DFT results

Compound, Space group, Case, Theory, Calculated minimum direct band gap [eV], expt.
TiSnPb₂O₆, "Pmm2, No. 25", -, HSE06 hybrid DFT, 3.432, -
KNaGeF₆, "F-43m, No. 216", -, GW (G0W0@PBEsol), 10.75, -
In₂TeSe, -, "ultrathin sheet, strained +2.25% along both in-plane axes", PW91, 1.089, -
NbScBa₂O₆, "P4/mmm, No. 123", "ε_[110] = +3%, uniaxial", revTPSS, 0.552, -
AlInN₂, "P3m1, No. 156", "ε = +3% along [0001], all other strain components zero", DFT (PBEsol), 0.145, "Al0.5In0.5N (alloy, wurtzite, P63mc): optical gap = 2.56 eV (film, sputtered on sapphire, degenerate n-type 10^20-10^21 cm-3, Burstein-Moss shifted)"
PbSiO₄, "P2₁, No. 4", -, PBE0, 3.198, -
Cd3S2Se, P3m1, -1.5% biaxial strain in the (0001) plane, PBE0@PBE, 2.143, -
B₂NP, "P3m1, No. 156", -, HSE06 hybrid DFT, 1.848, -